Computed values

an O vacancy with 2 N in place of 2 O beside it near the interface of orthorhombic HfO2(100) on amorphous SiO2 (0.7 Å into the orthorhombic HfO2 from interface 1) was studied in r2SCAN (remark: one site in one model; a metastable level in HSE06; involves a charge at which two N have bonded as N2 or its anion; includes a wider rearrangement of the stack; its depth differs with its charge; the same calculation in HSE06 missed its lab check), where its transition level above valence band of orthorhombic HfO2 (+6/+5) equals 0.96 eV.